compound & symmetry & case & theory & remark & substitution energy [eV] \\
\hline
Sc4GeS2 & P21/m & Al substituting for Ge, 1 in 4 & r²SCAN & - & 1.40 \\
titanium niobium silicide (Ti$_2$NbSi$_6$) & C222 & Bi on the Si site ($\mathrm{Bi_{Si}}$) (14-fold site), 1 in 24 & PET-MAD-S 1.6 (machine-learned potential) & - & 2.47 \\
Sr2CdO3 & Imm2 & Zn substituting for Cd, 1 in 5 & optB88-vdW & doubtful: it includes the strain energy of another functional's geometry & -0.03 \\
Ca$_4$AuGa$_3$ intermetallic & Pmm2 & Ag on the Au site ($\mathrm{Ag_{Au}}$), 1 in 4 & GGA-PBEsol & - & 0.96 \\
barium gallium oxide (BaGa$_4$O$_7$) & Pmn2$_1$ & Ge on the Ga site ($\mathrm{Ge_{Ga}}$) (site 2 of 2), 1 in 16 & HSE & - & 2.51 \\
indium antimonide (InSb) & - & Gd on the In site ($\mathrm{Gd_{In}}$), 1 in 16 & SevenNet-l3i5 (machine-learned potential) & - & -0.41 \\
tantalum niobium nitride (TaNb$_2$N$_3$) & P$\bar{3}$m1 & P on the N site ($\mathrm{P_{N}}$) (site 4 of 4), 1 in 24 & r²SCAN & - & 3.90 \\
Ba$_3$SiO$_5$ & P$\bar{4}$3m & Bi on the Si site ($\mathrm{Bi_{Si}}$), 1 in 4 & HSE & - & 8.42 \\
1T-TiSe2 & P-3m1 & Te substituting for Ti, 1 in 9 & PET-MAD-S 1.6 (machine-learned potential) & doubtful: it includes the strain energy of another functional's geometry & 4.55 \\
InGeGaTe$_3$ & P3m1 & Zn on the Ga site ($\mathrm{Zn_{Ga}}$), 1 in 4 & r2SCAN-L & doubtful: it includes the strain energy of another functional's geometry & -0.03 \\
La3TiSb5 & P63/mcm & Ga substituting for Sb (8-fold site), 1 in 20 & MACE-MPA-0 (machine-learned potential) & - & 0.89 \\
Ta$_3$Si$_5$C$_8$ & Pm & Al on the Si site ($\mathrm{Al_{Si}}$) (site 4 of 5), 1 in 10 & HSE & - & -0.76 \\
tantalum zinc gallium carbide (Ta$_4$ZnGaC$_2$) & P$\bar{6}$m2 & Sn on the Ga site ($\mathrm{Sn_{Ga}}$), 1 in 4 & r²SCAN & doubtful & 0.86 \\
θ-TaN & P-6m2 & As substituting for N, 1 in 18 & OFR2 & doubtful: it includes the strain energy of another functional's geometry & 5.33 \\
hexagonal Ga2S3 & P61 & Se substituting for Ga (site 1 of 2), 1 in 12 & MACE-MPA-0 (machine-learned potential) & - & 2.90 \\
AlB2-type YSi$_2$ & - & Ag on the Y site ($\mathrm{Ag_{Y}}$), 1 in 8 & AM05 & doubtful: it includes the strain energy of another functional's geometry & 3.73 \\
scandium hafnium carbide (ScHf$_5$C$_6$) & C2/m & Nb on the Hf site ($\mathrm{Nb_{Hf}}$) (site 1 of 3), 1 in 20 & GGA-PBEsol & - & 0.10 \\
cadmium zinc oxide (Cd$_2$ZnO$_3$) & Imm2 & Sb on the Cd site ($\mathrm{Sb_{Cd}}$), 1 in 10 & BEEF-vdW & - & 0.35 \\
L21 Co$_2$FeSi & - & Pb on the Si site ($\mathrm{Pb_{Si}}$), 1 in 8 & optB88-vdW & doubtful: it includes the strain energy of another functional's geometry & 3.15 \\
Ta$_2$GaC MAX phase & P6$_3$/mmc & W on the Ta site ($\mathrm{W_{Ta}}$), 1 in 16 & vdW-DF & doubtful: it includes the strain energy of another functional's geometry & 1.19 \\
ZrPtZn$_2$ intermetallic & F$\bar{4}$3m & Ag on the Zn site ($\mathrm{Ag_{Zn}}$) (next to 4 Pt and 4 Zn), 1 in 16 & BEEF-vdW & doubtful: it includes the strain energy of another functional's geometry & 0.66 \\
lanthanum bromide (LaBr$_2$) & - & Cl on the Br site ($\mathrm{Cl_{Br}}$) in a sheet, 1 in 24 & WC & doubtful: it includes the strain energy of another functional's geometry & -0.34 \\
Zr3NbCu2 & P4/mmm & W substituting for Nb, 1 in 4 & GGA-PBEsol & - & 0.00 \\
lead cadmium sulfide (Pb$_3$CdS$_4$) & Imm2 & In on the Pb site ($\mathrm{In_{Pb}}$) (5-fold site), 1 in 9 & r2SCAN+rVV10 & - & 0.40 \\